DFT results

Q: What does DFT-r2SCAN give for the (001) surface of Nb5In [C2/m]?
A: The surface formation energy is 2.02 J/m².

Q: What does DFT-r2SCAN give for the (221) facet of B2 GaNi [Pm-3m, No. 221] (no spin)?
A: The surface formation energy is 1.42 J/m².